{"compound": "Sc4Mg3Al", "space_group": "No. 166", "method": "DFT-r2SCAN", "wavelength (dip in reflectance) [nm]": 560, "reflectance (dip in reflectance) [%]": 55}
{"compound": "Na3BiO3", "space_group": "No. 217", "method": "DFT-HSE06", "calculated band gap [eV]": 4.1}
{"compound": "Ni2CoTe2", "space_group": "No. 72", "method": "DFT-r2SCAN", "electrons per atom (filled shells, Ni 3d)": 8.9, "band centre from the Fermi level (filled shells, Ni 3d) [eV]": -1.74, "electrons per atom (filled shells, Co 3d)": 8.0, "band centre from the Fermi level (filled shells, Co 3d) [eV]": -1.83, "electrons per atom (filled shells, Te 5s)": 1.8, "band centre from the Fermi level (filled shells, Te 5s) [eV]": -12.68}
{"compound": "LuBiO4", "space_group": "No. 15", "method": "DFT-r2SCAN", "electron density of states mass [m_e]": 0.31, "effective density of conduction states at 300 K [per cm³]": 4.3e+18, "distance to the next conduction band [eV]": 1.48, "hole mass [m_e]": 3.6, "hole density of states mass [m_e]": 3.7, "effective density of valence states at 300 K [per cm³]": 1.8e+20}
{"compound": "Eu2AgTe4", "space_group": "No. 115", "method": "DFT-HSE06", "calculated band gap [eV]": 0.0}
{"compound": "Na3MnRh2Se6", "space_group": "No. 12", "method": "DFT-r2SCAN", "magnetisation [T]": 0.19, "spin polarisation at Fermi level [%]": 100}
{"compound": "Ti6Ni7Ga16", "space_group": "No. 225", "method": "DFT-r2SCAN", "reflectance (450 nm) [%]": 49, "reflectance (550 nm) [%]": 54, "reflectance (633 nm) [%]": 57, "reflectance (650 nm) [%]": 57}
{"compound": "Mg2PdGa", "space_group": "No. 194", "method": "DFT-r2SCAN", "electrons per atom (filled shells, Pd 4d)": 9.4, "band centre from the Fermi level (filled shells, Pd 4d) [eV]": -3.60, "electrons per atom (filled shells, Ga 4s)": 1.5, "band centre from the Fermi level (filled shells, Ga 4s) [eV]": -6.44, "electrons per atom (filled shells, Ga 4p)": 3.0, "band centre from the Fermi level (filled shells, Ga 4p) [eV]": -2.65}
{"compound": "C12H18MnO14S2", "space_group": "No. 2", "method": "r2SCAN+U+rVV10", "distance to the next valence band of its spin [eV]": 0.29, "distance to the valence top of the other spin [eV]": 1.02}
{"compound": "Y3Co2In", "space_group": "No. 123", "method": "DFT-r2SCAN", "net magnetic moment [μB per atom]": 0.2}
{"compound": "K3NaTh2O6", "space_group": "No. 15", "method": "DFT-r2SCAN", "bulk over shear modulus": 2.01, "longitudinal sound speed [km/s]": 4.39, "transverse sound speed [km/s]": 2.40, "mean sound speed [km/s]": 2.68, "Debye temperature [K]": 306, "minimum lattice thermal conductivity [W/(m K)]": 0.75}
{"compound": "Na3AgPu2Se6", "space_group": "No. 12", "method": "r2SCAN+rVV10 shifted to the HSE06 gap", "refractive index at 589 nm (along b)": 2.17, "refractive index at 589 nm (at 6° from a)": 2.21, "refractive index at 589 nm (nearly perpendicular to the ab plane)": 2.58}